Calculated properties

With Boltzmann equation in r2SCAN+U, we obtain for LaMoO3 (space group Pnma) (temperature: 300, grain: 50) a mean relative phonon linewidth at 300 K (BTE, r2SCAN+U) of 2.20 % and a relative contribution of phonon coherences to the lattice thermal conductivity at 300 K (BTE, r2SCAN+U) of 7.00 %.